DFT results

(100)-oriented YCo2Ga2 surface (space group P4/nmm), 8.1 Å film
functional: TM
density of states within about 0.2 eV of the Fermi energy: 0.888 states/eV per atom
near-E_F spin polarization: -10.09 %
maximum local spin moment: 1.400 μ_B

PdAl2, (110)-oriented film, about 15 Å thick
functional: HSE
density of states within about 0.2 eV of the Fermi energy: 0.324 states/eV per atom

(010)-oriented RuPtO4 surface (space group P21/c), 4.5 Å film
functional: TM
density of states within about 0.2 eV of the Fermi energy: 0.757 states/eV per atom

(101)-oriented Nb2Pt surface (space group I4/mcm), 12.0 Å film
functional: HISS
density of states within about 0.2 eV of the Fermi energy: 0.731 states/eV per atom